Simulation summary

Formula; Space group; System; Functional; Result
YAlScGaN4; Cm, no. 8; -; MACE-MPA-0 (machine-learned potential); enthalpy of formation -1.12 eV per atom
NaBa3N; P63/mmc; (11-20) surface, 12.5 Å film; r2SCAN+D3(BJ); DOS near E_F (about ±0.2 eV) 0.760 states/eV per atom